DFT results

formula, space group, system, functional, remark, result
L12 Co3Ta, "Pm-3m, #221", "(111)-plane biaxial strain: +2.4%, cell clamped out of plane", DFT (r2SCAN), without LO-TO splitting, highest Γ-point phonon frequency 260 cm⁻¹
Cu3Ba2S5, "Cmmm, #65", -, optB86b-vdW, -, computed energy gap 0.00 eV